First-principles data

When the etch step (*N)2(*NH)Si(OH) + HF(g) + HF(g) → (*N)(*NH)SiF(OH) + *NH + HF(g) (HF breaking the Si-N back bond (to *N), with a second HF as the proton's relay) on β-Si3N4(0001) with 6.0 OH and 6.0 NH per nm² (1.50 nm² cell) is calculated with r²SCAN+rVV10 (remark: the surface is metastable, as it has a lower form), the interatomic distance between the newly bonded Si and F atoms in the product is 1.62 Å and the interatomic distance between the newly bonded N and H atoms in the product is 1.02 Å.

We ran r²SCAN+rVV10 with HSE06 band edges on a Ta_i center in cristobalite-like GeSe2 in No. 122 (remark: a lower state may be missing; a charge may not be stable; such peaks were too low in GaN) and found that its free-to-bound emission peak (radiative hole capture, initial q = 0) is 0.99 eV.

When the Ta_Zr–V_O center in monoclinic ZrO2 in No. 14 (charge 0, spin 1/2, on the O site with 4 Zr at a mean 2.21 Å, about C1 symmetry, nucleus: Zr with 7 O at 2.05 to 2.27 Å, 3.42 Å from the atom with the most spin) is calculated with PBEsol on HSE06 geometries, the N↑ − N↓ in the atom's Voronoi cell is 0.013 electrons.

We ran LAK on r²SCAN geometries on a Ga atom (bonded to 4 O; 3.96 Å from the defect) at an O vacancy holding two H (charge 0; as two H on metals; the missing O was bonded to 3 Ga; nearest metals Ga at 1.8 Å, Ga at 1.9 Å, Ga at 2.0 Å, Ga at 2.8 Å and Ga at 3.2 Å) in am-Ga2O3 (remark: such values missed their lab check; a learned potential made the glass; the sign means little, as η is near 1) and found that its ⁷¹Ga NMR quadrupolar coupling parameter C_Q is -8.7 MHz.